Calculated properties

crystal; symmetry; functional; mean atomic volume [Å³ per atom]
Na2LiMnH6; P-3m1; MS-B86bl; 11.7
Zr8NiPdGa2; P422, #89; r2SCAN; 19.9